Computed values

Crystal & Case & Theory & Remark & Result \\
\hline
Cl in place of Al at the RuAl(110) / TiN(111) (N-terminated) coincidence interface & interfacial solute density of one atom per 1.64 nm², 13:21 surface cells in coincidence at 11.3°, TiN side strained by 1.7% and -1.2% & r2SCAN & not checked against measurements; an idealized interface, with no sites tried inside the TiN; the host has moments that may be an artifact; may not be fully relaxed & free-surface segregation energy from a substitutional site in bulk RuAl (negative if bound) (solute on the TiN fracture surface) -3.13 eV \\
S substituting for Ru at the RuAl(110)/Si-terminated 3C-SiC(111) coincidence interface & interfacial solute density of one atom per 1.64 nm², 13:20 surface cells in coincidence at 16.1°, SiC side strained by 0.8% and -1.3% & r2SCAN & not checked against measurements; an idealized interface, with no sites tried inside the SiC; the host has moments that may be an artifact & free-surface segregation energy from a substitutional site in bulk RuAl (negative if bound) (solute on the RuAl fracture surface) -2.82 eV \\
Al substituting for Ru at the RuAl(110)/Ta-terminated WC-type TaN(0001) coincidence interface & interface area per antisite atom 1.51 nm², commensurate at 6:10 surface cells, 24.7° twist, TaN strains 1.6% / -0.5% & r2SCAN & not checked against measurements; an idealized interface, with no sites tried inside the TaN; the host has moments that may be an artifact; the conductor would break within itself first & free-surface segregation energy from a substitutional site in bulk RuAl (negative if bound) (antisite atom on the RuAl fracture surface) -1.17 eV \\